transition-state theory on r2SCAN+rVV10 run on bare Mo(110), reaction GaCl3 → GaCl2* + Cl* at a full inhibitor layer of butanethiol (bound by BuSH → C4H9S* + ½ H2; 5.9 per nm²), less one molecule per cell,, 1.54 nm² cell, gas at 10 Pa (remark: not checked against measurements; from a constrained structure, not a true saddle; the inhibitors move aside, over an unknown barrier; the top may be a constrained point on the way into the layer; with estimated vibrations) finished: log10 of the reactive sticking probability at 250 °C = -0.7